Simulation summary

Within transition-state theory on rev-vdW-DF2//r2SCAN+rVV10, the reaction O-H* + MoOF4 → O-MoOF3* + HF on SiOCH model surface of methylated a-SiO2 (2.8 Si-CH3/nm², 1.4 OH/nm²) (1.45 nm² periodic slab, gas held at 10 Pa) (remark: this method missed its lab check on sticking probabilities; one patch of a glass that a learned potential made; the slab may have a lower form) is found to have an Arrhenius activation energy referenced to the adsorbed state at 250 °C of 0.68 eV, a common logarithm of the forward reaction rate coefficient (per second, from the adsorbed state) at 250 °C of 5.9, a log10 of the reverse rate constant in s⁻¹ at 250 °C of 8.4 and a log10 of the reactive sticking coefficient at 250 °C of -5.4.